First-principles data

HSE06+SOC predicts that electrons in AgAlSe2 in P-4m2 has a maximum power factor per unit relaxation time (PF/τ) at 300 K of 1.7 ×10¹⁰ W/(m K² s), a maximum power factor per unit relaxation time (PF/τ) at 600 K of 4.6 ×10¹⁰ W/(m K² s) and a maximum power factor per unit relaxation time (PF/τ) at 900 K of 8.1 ×10¹⁰ W/(m K² s). r²SCAN+SOC predicts that electrons in CuZn2GaTe4 in I-42m (remark: The undoped crystal's own electrons and holes change the coefficient by 10 μV/K or more up to 10¹⁸ per cm³ at 900 K, and the second set's often at heavier doping and lower temperature too. Those values hang on the gap, and on giving electrons and holes the same relaxation time. r2SCAN usually makes a gap too narrow. HSE06 gives these bands a gap of 1.54 eV) has a maximum power factor per unit relaxation time (PF/τ) at 300 K of 5.9 ×10¹⁰ W/(m K² s), a maximum power factor per unit relaxation time (PF/τ) at 600 K of 20 ×10¹⁰ W/(m K² s) and a maximum power factor per unit relaxation time (PF/τ) at 900 K of 36 ×10¹⁰ W/(m K² s).